First-principles data

We ran transition-state theory on ωB97M-V//PBE0-D3(BJ) with Lindemann falloff on the gas-phase reaction Si(CH3)3(OCH(CH2N(CH3)2)(CH3)) → CH3CHCHN(CH3)CH3 + Si(CH3)3(OH) (remark: this method missed its lab check on main-group rates) and found that its log10(k_uni/s⁻¹) at 300 °C, 100 Pa N₂ buffer gas is -10.0. We ran DFT (r2SCAN) on lanthanum-doped wurtzite Al₀.₆₇Sc₀.₃₃N (2.08% of cation sites) (stress-free, Al₃₁Sc₁₆LaN₄₈ SQS supercell, one configuration, monodomain) (remark: the same calculation in r2SCAN+rVV10 missed its lab check) and found that its d33 is 20.9 pm/V, its d31 is -7.6 pm/V, its d15 is -3.0 pm/V and its effective d33,f of a film clamped by its substrate, along c is 11.64 pm/V. When the reaction MoH2Cp2* → MoH2(cyclo[CCHCHCHCH])(Cp)* + H* on Si-terminated Mo5Si3(110) is calculated with RPBE//rev-vdW-DF2 (remark: the saddle has no imaginary mode on a rigid slab), the Ea,app (from the gas-phase reactant) is 1.02 eV. We ran ωB97M-V/SMD//B3LYP-D4 on the second transition state in the aqueous oxidation of the In-P bond of InCl2(H2O)-PH2 (a cluster model of InP) by Br2 (3 further explicit waters, etchant at 1 mol/L, multistep oxidation; at this point: In-P breaks) (remark: the vibrations don't confirm a saddle) and found that its Wiberg bond index (WBI) for the In-P bond to the departing group is 0.12, its charge of the central In in Knizia's intrinsic atomic orbital scheme is 1.32 e and its IAO-derived partial atomic charge on the P being displaced is 0.28 e.